Computed values

* orthorhombic ScTaCo2Sb2 in Pmn21: r²SCAN (remark: signs depend on the cell's orientation) piezoelectric stress coefficient (e15) 0.54 C/m², piezoelectric stress coefficient (e24) -0.36 C/m², piezoelectric stress coefficient (e31) 0.56 C/m², piezoelectric stress coefficient (e32) -0.36 C/m², piezoelectric stress coefficient (e33) 0.10 C/m²
* Nb4VO12 in P1: r2SCAN+U and HSE06 (remark: signs depend on the cell's orientation) piezoelectric stress coefficient (e31) 0.44 C/m², piezoelectric stress coefficient (e32) 0.55 C/m², piezoelectric stress coefficient (e33) -1.57 C/m², piezoelectric stress coefficient (e34) -0.98 C/m², piezoelectric stress coefficient (e35) 0.18 C/m², piezoelectric stress coefficient (e36) -0.24 C/m²
* tetragonal Ba2Ca2BiSbO in I4mm: r2SCAN+rVV10 and r2SCAN (remark: signs depend on the cell's orientation) piezoelectric stress coefficient (e15) 0.01 C/m², piezoelectric stress coefficient (e31) -0.05 C/m², piezoelectric stress coefficient (e33) 0.16 C/m²
* trigonal YCuSe2 in P3m1: r²SCAN (remark: signs depend on the cell's orientation) piezoelectric stress coefficient (e15) -0.20 C/m², piezoelectric stress coefficient (e22) 0.19 C/m², piezoelectric stress coefficient (e31) -0.08 C/m², piezoelectric stress coefficient (e33) -0.18 C/m²
* orthorhombic BaAg2HfSe4 in I222: r2SCAN+rVV10 and r2SCAN (remark: signs depend on the cell's orientation) piezoelectric stress coefficient (e14) 0.12 C/m², piezoelectric stress coefficient (e25) 0.29 C/m², piezoelectric stress coefficient (e36) 0.18 C/m²
* Co4SnS8 in F-43m: r²SCAN (remark: signs depend on the cell's orientation) piezoelectric stress coefficient (e14) 0.05 C/m²
* triclinic FeGe4P4 in P1: r²SCAN (remark: signs depend on the cell's orientation) piezoelectric stress coefficient (e11) 0.26 C/m², piezoelectric stress coefficient (e12) 0.09 C/m², piezoelectric stress coefficient (e13) -0.04 C/m², piezoelectric stress coefficient (e14) 0.05 C/m², piezoelectric stress coefficient (e15) 0.03 C/m², piezoelectric stress coefficient (e16) -0.03 C/m²
* monoclinic BaAg2SnSe2S2 in C2: r2SCAN+rVV10 and r2SCAN (remark: signs depend on the cell's orientation) piezoelectric stress coefficient (e14) 0.03 C/m², piezoelectric stress coefficient (e16) -0.14 C/m², piezoelectric stress coefficient (e21) -0.22 C/m², piezoelectric stress coefficient (e22) 0.06 C/m², piezoelectric stress coefficient (e23) 0.08 C/m², piezoelectric stress coefficient (e25) -0.02 C/m²
* tetragonal CaZrV2O8 in I-4m2: r²SCAN (remark: signs depend on the cell's orientation) piezoelectric stress coefficient (e15) 0.05 C/m², piezoelectric stress coefficient (e31) -0.12 C/m²
* triclinic SrAg2SnSeS3 in P1: r2SCAN+rVV10 and r2SCAN (remark: signs depend on the cell's orientation) piezoelectric stress coefficient (e11) -0.12 C/m², piezoelectric stress coefficient (e12) -0.14 C/m², piezoelectric stress coefficient (e13) 0.00 C/m², piezoelectric stress coefficient (e14) -0.03 C/m², piezoelectric stress coefficient (e15) 0.02 C/m², piezoelectric stress coefficient (e16) 0.09 C/m²
* ZnInGaTe2Se2 in P1: r2SCAN+rVV10 and r2SCAN (remark: signs depend on the cell's orientation) piezoelectric stress coefficient (e11) -0.05 C/m², piezoelectric stress coefficient (e12) -0.02 C/m², piezoelectric stress coefficient (e13) -0.03 C/m², piezoelectric stress coefficient (e14) 0.10 C/m², piezoelectric stress coefficient (e15) -0.06 C/m², piezoelectric stress coefficient (e16) 0.01 C/m²
* NbP2S6 in P1: r2SCAN+rVV10 and HSE06 (remark: signs depend on the cell's orientation) piezoelectric stress coefficient (e11) 0.01 C/m², piezoelectric stress coefficient (e12) -0.06 C/m², piezoelectric stress coefficient (e13) -0.02 C/m², piezoelectric stress coefficient (e14) 0.02 C/m², piezoelectric stress coefficient (e15) 0.02 C/m², piezoelectric stress coefficient (e16) -0.36 C/m²
* trigonal CaSnTeO6 in P312: r²SCAN (remark: signs depend on the cell's orientation) piezoelectric stress coefficient (e14) -0.08 C/m², piezoelectric stress coefficient (e22) 0.17 C/m²
* tetragonal MnAl2Te4 in I-42m: r2SCAN+rVV10 and PBEsol+U (remark: signs depend on the cell's orientation) piezoelectric stress coefficient (e14) -0.05 C/m², piezoelectric stress coefficient (e36) -0.02 C/m²
* tetragonal AgIn5Te4Se4 in P-42m: r2SCAN+rVV10 and r2SCAN (remark: signs depend on the cell's orientation) piezoelectric stress coefficient (e14) 0.18 C/m², piezoelectric stress coefficient (e36) 0.17 C/m²
* monoclinic In2AlAsSe3 in Cm: r2SCAN+rVV10 and r2SCAN (remark: signs depend on the cell's orientation) piezoelectric stress coefficient (e11) -0.25 C/m², piezoelectric stress coefficient (e12) -0.11 C/m², piezoelectric stress coefficient (e13) 0.08 C/m², piezoelectric stress coefficient (e15) -0.15 C/m², piezoelectric stress coefficient (e24) 0.02 C/m², piezoelectric stress coefficient (e26) -0.14 C/m²